Simulation summary

Calculations on bis(ethylcyclopentadienyl)ruthenium adsorbed on a full inhibitor layer of (3-aminopropyl)triethoxysilane (bound by APTES + H* → SiC7H18NO2* + C2H6O; 1.4 per nm²) on amorphous SiO2 surface with an OH density of 4.1 nm⁻² (surface cell area 1.45 nm²) with transition-state theory on r2SCAN+rVV10 (remark: not checked against measurements; one patch of a glass that a learned potential made; the slab has a lower form; with estimated vibrations) yield a molecular desorption activation energy from the local Arrhenius slope at 250 °C of 0.76 eV, a log10 of the pre-exponential factor for molecular desorption in s⁻¹ at 250 °C of 18.2, a log10 k_des (k_des in s⁻¹) for desorption of the intact molecule at 150 °C of 9.1, a log10 k_des (k_des in s⁻¹) for desorption of the intact molecule at 250 °C of 10.9 and a log10 k_des (k_des in s⁻¹) for desorption of the intact molecule at 350 °C of 12.1. Calculations on Mo(CO)6 adsorbed on a full inhibitor layer of benzotriazole (bound by benzotriazole + NH2* → C6H4N3* + NH3; 3.4 per nm²), less one molecule per cell, on amorphous Si3N4, surface groups: 4.3 NH2/nm² + 4.3 NH/nm² (surface cell area 1.16 nm²) with transition-state theory on ωB97M-V//r2SCAN+rVV10 (remark: not checked against measurements; one patch of a glass that a learned potential made; the slab has a lower form; with estimated vibrations) yield a molecular desorption activation energy from the local Arrhenius slope at 250 °C of 0.67 eV, a log10 k_des (k_des in s⁻¹) for desorption of the intact molecule at 150 °C of 8.5, a log10 k_des (k_des in s⁻¹) for desorption of the intact molecule at 250 °C of 10.0 and a log10 k_des (k_des in s⁻¹) for desorption of the intact molecule at 350 °C of 11.0. With transition-state theory on r2SCAN+rVV10, we obtain for MoCl5 adsorbed on a full inhibitor layer of N,N-dimethylaniline (bound by PhNMe2 → C8H10N* + ½ H2; 2.0 per nm²) on bare molybdenum(110) (surface cell area 1.54 nm²) (remark: not checked against measurements; with estimated vibrations) a molecular desorption activation energy from the local Arrhenius slope at 400 °C of 3.11 eV, a log10 of the pre-exponential factor for molecular desorption in s⁻¹ at 400 °C of 18.1, a log10 k_des (k_des in s⁻¹) for desorption of the intact molecule at 250 °C of -11.9, a log10 k_des (k_des in s⁻¹) for desorption of the intact molecule at 400 °C of -5.2 and a log10 k_des (k_des in s⁻¹) for desorption of the intact molecule at 550 °C of -1.0. Calculations on tricarbonyl(2,3-dimethylbutadiene)ruthenium adsorbed on a full inhibitor layer of ethanol (bound by EtOH → C2H5O* + ½ H2; 4.7 per nm²), less one molecule per cell, on bare copper(111) (surface cell area 1.48 nm²) with transition-state theory on optB88-vdW//r2SCAN+rVV10 (remark: not checked against measurements; with estimated vibrations) yield a molecular desorption activation energy from the local Arrhenius slope at 250 °C of 0.72 eV, a log10 k_des (k_des in s⁻¹) for desorption of the intact molecule at 150 °C of 9.8, a log10 k_des (k_des in s⁻¹) for desorption of the intact molecule at 250 °C of 11.5 and a log10 k_des (k_des in s⁻¹) for desorption of the intact molecule at 350 °C of 12.6. With transition-state theory on r2SCAN+rVV10, we obtain for MoCl5 adsorbed on a full inhibitor layer of pyrrole (bound by pyrrole → C4H4N* + ½ H2; 3.9 per nm²), less one molecule per cell, on bare TiN(100) (1.78 nm² cell) (remark: not checked against measurements; with estimated vibrations) a molecular desorption activation energy from the local Arrhenius slope at 400 °C of 2.87 eV, a log10 of the pre-exponential factor for molecular desorption in s⁻¹ at 400 °C of 19.3, a log10 k_des (k_des in s⁻¹) for desorption of the intact molecule at 250 °C of -8.4, a log10 k_des (k_des in s⁻¹) for desorption of the intact molecule at 400 °C of -2.2 and a log10 k_des (k_des in s⁻¹) for desorption of the intact molecule at 550 °C of 1.7. Calculations on tetrakis(tert-butoxo)hafnium adsorbed on a full inhibitor layer of (dimethylamino)trimethylsilane (bound by SiMe3(NMe2) → SiC5H14N* + ½ H2; 1.9 per nm²), less one molecule per cell, on bare Ru(0001) (1.57 nm² cell) with transition-state theory on rev-vdW-DF2//r2SCAN+rVV10 (remark: not checked against measurements; the inhibitors move aside, over an unknown barrier; with estimated vibrations) yield a molecular desorption activation energy from the local Arrhenius slope at 250 °C of 0.85 eV, a log10 k_des (k_des in s⁻¹) for desorption of the intact molecule at 150 °C of 10.6 and a log10 k_des (k_des in s⁻¹) for desorption of the intact molecule at 250 °C of 12.6. With transition-state theory on r2SCAN+rVV10, we obtain for HfI4 adsorbed on a full inhibitor layer of butanethiol (bound by BuSH → C4H9* + S* + ½ H2; 2.7 per nm²), less one molecule per cell, on bare W(110) (1.48 nm² cell) (remark: not checked against measurements; with estimated vibrations) a molecular desorption activation energy from the local Arrhenius slope at 250 °C of 3.51 eV, a log10 of the pre-exponential factor for molecular desorption in s⁻¹ at 250 °C of 18.8, a log10 k_des (k_des in s⁻¹) for desorption of the intact molecule at 150 °C of -23.0, a log10 k_des (k_des in s⁻¹) for desorption of the intact molecule at 250 °C of -15.0 and a log10 k_des (k_des in s⁻¹) for desorption of the intact molecule at 350 °C of -9.6. With transition-state theory on r2SCAN+rVV10, we obtain for tetrakis(dimethylamido)hafnium adsorbed on a full inhibitor layer of acetylacetone (enol) (bound by Hacac + OH* → C5H7O2* + H2O; 3.6 per nm²), less one molecule per cell, on amorphous Al2O3 surface with an OH density of 7.2 nm⁻² (surface cell area 1.11 nm²) (remark: not checked against measurements; one patch of a glass that a learned potential made; the slab has a lower form; with estimated vibrations) a molecular desorption activation energy from the local Arrhenius slope at 250 °C of 0.69 eV, a log10 of the pre-exponential factor for molecular desorption in s⁻¹ at 250 °C of 19.1, a log10 k_des (k_des in s⁻¹) for desorption of the intact molecule at 150 °C of 10.9 and a log10 k_des (k_des in s⁻¹) for desorption of the intact molecule at 250 °C of 12.4. Calculations on MoOF4 adsorbed on amorphous Ta2O5 surface with an OH density of 4.7 nm⁻² (surface cell area 1.27 nm²) with transition-state theory on r2SCAN+rVV10 (remark: not checked against measurements; includes a surface proton's move; one patch of a glass that a learned potential made; the slab has a lower form) yield a molecular desorption activation energy from the local Arrhenius slope at 250 °C of 1.70 eV, a log10 of the pre-exponential factor for molecular desorption in s⁻¹ at 250 °C of 18.3, a log10 k_des (k_des in s⁻¹) for desorption of the intact molecule at 150 °C of -2.0, a log10 k_des (k_des in s⁻¹) for desorption of the intact molecule at 250 °C of 1.9, a log10 k_des (k_des in s⁻¹) for desorption of the intact molecule at 350 °C of 4.5 and a log10 k_des (k_des in s⁻¹) for desorption of the intact molecule at 450 °C of 6.4. Calculations on MoO2Br2 adsorbed on amorphous MoO3 with 4.1 OH/nm² (model of the native oxide on Mo) (surface cell area 1.46 nm²) with transition-state theory on HSE06-D3(BJ)//r2SCAN+rVV10 (remark: not checked against measurements; one patch of a glass that a learned potential made) yield a molecular desorption activation energy from the local Arrhenius slope at 250 °C of 0.73 eV, a log10 k_des (k_des in s⁻¹) for desorption of the intact molecule at 150 °C of 9.1, a log10 k_des (k_des in s⁻¹) for desorption of the intact molecule at 250 °C of 10.7, a log10 k_des (k_des in s⁻¹) for desorption of the intact molecule at 350 °C of 11.8 and a log10 k_des (k_des in s⁻¹) for desorption of the intact molecule at 450 °C of 12.6. Calculations on tricarbonyl(trimethylenemethane)ruthenium adsorbed on a full inhibitor layer of trimethoxy(propyl)silane (bound by Si(nPr)(OMe)3 → SiC5H13O2* + CH3O*; 1.3 per nm²) on clean C54-TiSi2(001) surface (surface cell area 1.57 nm²) with transition-state theory on r2SCAN+rVV10 (remark: not checked against measurements; the slab has a lower form; with estimated vibrations) yield a molecular desorption activation energy from the local Arrhenius slope at 250 °C of 0.69 eV, a log10 of the pre-exponential factor for molecular desorption in s⁻¹ at 250 °C of 19.2, a log10 k_des (k_des in s⁻¹) for desorption of the intact molecule at 150 °C of 10.9 and a log10 k_des (k_des in s⁻¹) for desorption of the intact molecule at 250 °C of 12.5.